Simulation summary

When perovskite BaZrO3 with 1 Zn substituting for Zr and 1 O vacancy per 8 formula units (stress-free monoclinic Cm phase, most stable ordering found, pseudocubic frame with a ≤ b ≤ c) is calculated with DFT-LDA (remark: not checked against measurements; the cell is polar, so this may be a frozen ferroelectric's response; includes local shifts around the defects), the ionic polarization from formal charges is 5.5 μC/cm².
When SrTiO3 (perovskite, 8 f.u. cell, 1 Bi in place of Sr, 1 Sc in place of Ti) (one quasi-random cell, stress-free, space group R3, pseudocubic axes a ≤ b ≤ c) is calculated with DFT-LDA (remark: not checked against measurements; the cell is polar, so this may be a frozen ferroelectric's response; omits the quantum motion that keeps real SrTiO3 non-polar; includes local shifts around the defects), the ionic polarization from formal charges is 23.4 μC/cm².
We ran r2SCAN+rVV10 on rutile TiO2 with 1 Er for Ti and 1 Ta for Ti in 16 formula units (lowest arrangement found, stress-free, space group Cm, the ideal rutile cell's axes a ≤ b) (remark: not checked against measurements; the rutile cell can't hold a distortion that may lower it; functionals disagree on how polar it is; the cell is polar, so this may be a frozen ferroelectric's response; undoped rutile TiO2 comes out much too soft; includes local shifts around the defects) and found that its ionic polarization from formal charges is 7.2 μC/cm².
When perovskite BaZrO3 with 2 N for O and 1 O vacancy in 8 formula units (lowest arrangement found, stress-free, space group P1, pseudocubic axes a ≤ b ≤ c) is calculated with DFT-LDA (remark: not checked against measurements; functionals disagree on whether it's polar; the cell is polar, so this may be a frozen ferroelectric's response; includes local shifts around the defects), the ionic polarization from formal charges is 2.4 μC/cm².
We ran r2SCAN+rVV10 on rutile-structured TiO2 ((101) film coherently strained to SnO2, space group P1, axes of the ideal rutile cell) (remark: not checked against measurements; functionals disagree on how polar it is; the cell is polar, so this may be a frozen ferroelectric's response; undoped rutile TiO2 comes out much too soft) and found that its ionic polarization from formal charges is 1.2 μC/cm².
When Sc-doped rutile TiO2 with 2 Sc replacing Ti and 1 O vacancy per 8 formula units (lowest-energy configuration found, (101) film coherently strained to MoO2, space group P1, ideal rutile axes) is calculated with r2SCAN+rVV10 (remark: not checked against measurements; the film keeps a shear from its dopants' order; undoped rutile TiO2 comes out much too soft; includes local shifts around the defects), the ionic polarization from formal charges is 8.3 μC/cm².
When SrZrO3 perovskite, Sr site shared with 1 Bi and 1 K per 8 formula units (configuration: lowest-energy found, stress: none, space group: Pm, axes: pseudocubic (a ≤ b ≤ c)) is calculated with DFT-LDA (remark: not checked against measurements; functionals give different space groups; the cell is polar, so this may be a frozen ferroelectric's response; includes local shifts around the defects), the ionic polarization from formal charges is 5.8 μC/cm².
We ran DFT-LDA on rutile-type TiO2 with 1 Be and 2 Sb substituted on the Ti sublattice per 16-formula-unit cell (most stable configuration found, cell and ions fully relaxed, P1 symmetry, ideal rutile axes (a ≤ b)) (remark: not checked against measurements; the rutile cell is partly reconstructed; the rutile cell can't hold a distortion that may lower it; the cell is polar, so this may be a frozen ferroelectric's response; undoped rutile TiO2 comes out much too soft; includes local shifts around the defects) and found that its ionic polarization from formal charges is 11.9 μC/cm².
When perovskite-structured KNbO3 (-2% biaxial strain in the (110) film plane, Amm2 symmetry, axes of the pseudocubic cell with a ≤ b) is calculated with DFT-LDA (remark: not checked against measurements; the cell is polar, so this may be a frozen ferroelectric's response), the ionic polarization from formal charges is 22.3 μC/cm².
When BaTiO3 perovskite with 2 Gd on Ba sites and 1 barium vacancy per 8 f.u. (lowest-energy configuration found, zero stress, space group P4mm, pseudocubic axes with a ≤ b ≤ c) is calculated with r2SCAN+rVV10 (remark: not checked against measurements; functionals give different forms of the perovskite cell; the cell is polar, so this may be a frozen ferroelectric's response; includes local shifts around the defects), the ionic polarization from formal charges is 48.8 μC/cm².